Relaxed structures from a DFT study of Ba on Hf's site next to a vacancy of O in HfO2 (P21/c); on the O site with 3 Hf at a mean 2.08 Å

They can include metastable forms, forms that only their symmetry keeps from distorting, and reference structures, such as a clean host or a free molecule. Many lattices were held, and may come from another functional. Learned potentials proposed many of the starting structures, and made any amorphous part.

A supercell with the defect (1 Ba, 47 Hf and 95 O atoms, charge -1, net moment 1 μB), relaxed in HSE06:
143
Lattice="-4.2489 10.3633 -5.2169 4.2489 10.3633 5.2169 11.0918 -5.1816 -5.2374" pbc="T T T"
O 6.095 6.561 -7.849
O 6.481 3.671 -7.68
O 6.702 9.039 -7.742
O 8.456 0.833 -7.02
O 3.334 6.019 -7.021
O 8.474 11.247 -7.035
Hf 5.11 4.97 -6.781
O 8.587 6.037 -6.755
Hf 5.101 10.117 -6.776
Hf 7.285 2.347 -6.318
Hf 2.216 7.546 -6.32
Hf 7.316 7.507 -6.321
O 9.058 3.414 -6.122
O 9.007 -1.717 -6.038
O 3.906 3.457 -6.016
O 3.916 8.623 -6.038
O 9.034 8.652 -6.032
O -1.293 8.772 -5.849
O 10.789 -3.852 -5.487
O 10.854 1.272 -5.354
O 5.738 1.247 -5.339
O 0.618 6.442 -5.336
O 5.73 6.419 -5.299
O 10.904 6.455 -5.285
O 10.878 11.549 -5.345
O 0.617 11.621 -5.327
O 5.702 11.604 -5.347
O 6.237 3.921 -5.11
O 1.111 9.1 -5.111
O 6.208 9.101 -5.126
O 8.041 1.728 -4.408
O 2.915 6.919 -4.413
O 2.909 12.095 -4.416
O 8.004 12.055 -4.443
O 8 6.973 -4.345
Hf 4.667 2.81 -4.153
Hf 9.758 2.796 -4.162
Hf 9.688 13.143 -4.162
Hf -0.443 13.23 -4.16
Hf 4.643 13.162 -4.151
Hf 9.83 -2.454 -4.146
Hf -0.351 7.906 -4.12
Hf 4.656 7.983 -4.148
Hf 9.748 7.999 -4.134
Ba -2.965 10.271 -3.816
Hf 6.899 0.195 -3.691
Hf 11.994 0.215 -3.709
Hf 1.792 5.371 -3.687
Hf 6.874 5.405 -3.711
Hf 11.992 5.416 -3.677
Hf 1.746 10.588 -3.692
Hf 6.848 10.56 -3.709
Hf 11.984 10.575 -3.707
Hf 6.867 15.757 -3.709
O 8.605 4.339 -3.469
O 8.61 -0.898 -3.428
O 3.513 4.338 -3.441
O 3.467 9.5 -3.426
O 8.581 9.502 -3.416
O 3.48 14.685 -3.422
O 8.549 14.667 -3.43
O 10.407 1.331 -2.753
O 10.397 11.617 -2.759
O 5.311 1.324 -2.725
O 0.219 6.483 -2.71
O 5.31 6.532 -2.719
O 10.396 6.517 -2.723
O 0.163 11.692 -2.71
O 5.296 11.692 -2.742
O 5.296 16.88 -2.728
O 5.783 -1.344 -2.497
O 5.804 3.841 -2.515
O 10.867 3.842 -2.525
O 0.68 3.855 -2.507
O 0.64 9.001 -2.506
O 5.775 9.028 -2.51
O 10.896 9.014 -2.51
O 0.695 14.225 -2.484
O 5.778 14.196 -2.509
O 7.613 0.842 -1.807
O 2.495 0.871 -1.778
O 7.593 6.025 -1.789
O 2.523 6.055 -1.81
O 12.701 6.063 -1.831
O 2.478 11.224 -1.806
O 7.605 11.227 -1.82
O 2.525 16.432 -1.779
Hf 4.216 -0.209 -1.521
Hf -0.909 4.952 -1.511
Hf 4.264 4.986 -1.54
Hf 9.325 4.97 -1.544
Hf 4.217 10.156 -1.54
Hf 9.333 10.151 -1.546
Hf -0.903 15.328 -1.52
Hf 4.229 15.32 -1.543
Hf -0.814 10.178 -1.38
Hf 1.343 2.419 -1.081
Hf 6.442 2.369 -1.102
Hf 11.511 2.373 -1.111
Hf 1.344 7.537 -1.074
Hf 6.443 7.561 -1.088
Hf 11.555 7.566 -1.079
Hf 6.457 12.74 -1.091
Hf 1.337 12.762 -1.067
Hf 1.295 17.93 -1.082
O 3.123 3.486 -0.889
O 8.162 3.433 -0.84
O 13.103 3.53 -0.812
O 8.153 8.643 -0.804
O 3.045 8.652 -0.81
O 3.062 13.816 -0.818
O 9.977 6.437 -0.12
O 4.876 6.459 -0.106
O 4.884 11.628 -0.14
O 0.016 19.256 -0.111
O 10.424 3.927 0.102
O 0.229 3.969 0.095
O 5.404 3.962 0.094
O 0.258 9.111 0.139
O 5.356 9.122 0.09
O 10.459 9.106 0.109
O 0.26 14.264 0.129
O 5.365 14.297 0.103
O 2.062 2.069 0.788
O 2.067 6.929 0.801
O 7.18 6.912 0.805
O 12.294 6.898 0.797
O 2.098 12.086 0.809
O 7.193 12.08 0.805
O 2.033 17.392 0.902
Hf 3.798 8 1.077
Hf 8.902 7.987 1.078
Hf 3.805 13.168 1.08
Hf 6.013 5.413 1.535
Hf 6.002 10.582 1.525
O 2.688 4.434 1.776
O 2.609 9.493 1.807
O 2.634 14.698 1.786
O 7.711 9.462 1.85
O 4.459 11.694 2.442
O 4.458 6.544 2.504
O 4.948 9.042 2.677
Hf 3.328 10.147 3.684
